With r2SCAN, we obtain for Mg4Cd2Te5Se (P1) an ε_s of 8.2. Calculations on GaAl2N3 (Imm2) (under 9 GPa pressure) with r2SCAN yield a cell parameter a of 3.080 Å, a b lattice parameter of 9.239 Å, a unit cell dimension c of 4.351 Å, a volumetric mass density of 4.445 g cm⁻³, a mean NN distance of 1.871 Å and a shortest bond length from N to its first coordination sphere of 1.859 Å. With rev-vdW-DF2, we obtain for ordered HfS1.5Se0.5 (Pm) a calculated minimum direct band gap of 0.958 eV. Calculations on ordered InTe0.5S0.5 (Pmn2_1) (+1.2% [001] uniaxial strain) with HSE06 (remark: doubtful: the k-points may have missed a band edge, or a crossing of bands) yield a calculated bandgap energy of 1.13 eV. Calculations on Sc3ZrCu2 (P4/mmm) ((001) biaxial strain, ε = -2.4%) with HSE06 yield a DOS within ~0.2 eV of E_F of 0.763 states/eV per atom, a strain-induced change in total energy of 10.75 meV/atom and a half-trace of the in-plane stress tensor (compression negative) of -3.601 GPa. Calculations on In3ScO6 (R-3) with evGW0@r2SCAN yield a calculated bandgap energy of 3.46 eV. With PBEsol0, we obtain for In5GaP5As (P3m1) ((11-20) biaxial strain, ε = +1%) a calculated bandgap energy of 1.38 eV. Calculations on Hg4SSe2Te (P-4m2) with r2SCAN yield an average volume per atom of 30.0 Å3/atom. Calculations on Zn2CdHgS3Se (Pm) (-1.2% biaxial strain in the (001) plane) with r2SCAN yield a strain-induced change in total energy of 2.052 meV/atom and a half-trace of the in-plane stress tensor (compression negative) of -1.187 GPa. Calculations on Mg2Hg2TeSe3 (Fmm2) with PBEsol yield a hole effective mass (harmonic mean over directions) of 0.175 mₑ, a polycrystalline shear modulus in the Voigt-Reuss-Hill approximation of 13.80 GPa, a polycrystalline Young's modulus (Hill) of 37.64 GPa, a Γ-point frequency of the computational cell's topmost phonon branch of 275.7 cm-1, a formation energy referenced to the P-4m2 phases of MgHgTe2 and MgHgSe2 of 6.232 meV/atom and a VRH Poisson's ratio of 0.363. With MACE-MPA-0 (machine-learned potential), we obtain for Sr2Fe2OS2H2 (I4/mmm) a C44 of 28.70 GPa, a VRH Poisson's ratio of 0.264, a polycrystalline P-wave velocity of 4.481 km s⁻¹, a speed of sound (shear waves, polycrystal) of 2.538 km s⁻¹ and a Debye temperature derived from elastic moduli of 327.6 K. Calculations on BaMnNiSb2 (F222) with vdW-DF-cx yield a calculated bandgap energy of 0.00 eV. Calculations on MgBeSn2P4 (I-4) with PET-OMAD-S (machine-learned potential) (remark: without LO-TO splitting) yield a highest-frequency Γ mode without LO–TO splitting of 544 cm-1. In the lab, MgTe (phase not stated) shows a band gap of 3.5 eV (approximate value). With HSE06, we obtain for MgTe (R3m) a calculated bandgap energy of 3.27 eV. With r2SCAN+D3(BJ)-ATM, we obtain for KSrRhF6 (P312) ((11-20) biaxial strain, ε = +1.5%) a lowest zone-center optical phonon frequency (negative if imaginary) of -57.40 cm-1, an average high-frequency dielectric constant of 2.279 and a static refractive index n(0) averaged over directions of 1.510. With PET-MAD-S 1.6 (machine-learned potential), we obtain for KNbO3 (P4mm) (-3% uniaxial strain along [001]) a strain-induced change in total energy of 3.763 meV/atom and a uniaxial stress σ (positive in tension) of -3.487 GPa. With PET-MAD-S 1.6 (machine-learned potential), we obtain for ZrSi2-type HfGe2 (remark: without LO-TO splitting) a highest-frequency Γ mode without LO–TO splitting of 242 cm-1. Calculations on Rh2PtSn (P4/mmm) with PBEsol yield a DOS within ~0.2 eV of E_F of 0.786 states/eV per atom, a Fermi velocity averaged over the Fermi surface of 3.688 10⁵ m/s, a polycrystalline shear modulus in the Voigt-Reuss-Hill approximation of 100.2 GPa, a polycrystalline Young's modulus (Hill) of 262.8 GPa, a C11 of 339.8 GPa and a C12 of 159.7 GPa. Calculations on ScZr4In (Cmmm) with r2SCAN yield a Debye temperature derived from elastic moduli of 280.5 K. With PBEsol, we obtain for Sr2SiO4 (I4/mmm) a CBM effective mass of 0.53 mₑ. Calculations on La5C (R-3m) with r2SCAN+D3(BJ) yield a DOS within ~0.2 eV of E_F of 0.986 states/eV per atom. Calculations on AgCa2GaTe4 (I-42m) with PBEsol (remark: without LO-TO splitting) yield a highest-frequency Γ mode without LO–TO splitting of 210 cm-1. Calculations on RhIr2 (P-3m1) with LDA (VWN) yield a DOS within ~0.2 eV of E_F of 0.997 states/eV per atom and a Fermi velocity averaged over the Fermi surface of 6.247 10⁵ m/s. With HSE06, we obtain for NaLaTe2 (R-3m) a Debye temperature derived from elastic moduli of 182.5 K. Calculations on Sr2AgAl (Amm2) with r2SCAN yield an electron-phonon resistivity at 300 K of 35.1 micro-ohm cm. With HSEsol+SOC, we obtain for HfTiBS (P6_3mc) a DOS within ~0.2 eV of E_F of 0.352 states/eV per atom. Calculations on Co5Pd (P-3m1) (under 10 GPa pressure) with MEAM (force field) yield an average volume per atom of 11.3 Å3/atom. With r2SCAN, we obtain for AcHgO6I (P312) (remark: without LO-TO splitting) a highest-frequency Γ mode without LO–TO splitting of 708 cm-1. Calculations on ZrSn2S3Se3 (P3m1) (+0.75% uniaxial strain along [11-20]) with r2SCAN+D3(BJ)-ATM yield a strain-induced change in total energy of 0.485 meV/atom and a uniaxial stress σ (positive in tension) of 0.833 GPa. Calculations on CaSrSeTe (R3m) with r2SCAN yield a calculated bandgap energy of 2.08 eV. Calculations on SrZn2As2 (P-3m1) with r2SCAN+D3(BJ) (remark: doubtful: it includes the strain energy of another functional's geometry) yield a formation energy per atom of -0.82 eV atom⁻¹. Calculations on alpha-Ti (P6_3/mmc) ([1-100] axis strained by -2.4%, remaining dimensions unchanged) with HSE06 yield a DOS within ~0.2 eV of E_F of 0.548 states/eV per atom and a Fermi velocity averaged over the Fermi surface of 4.262 10⁵ m/s.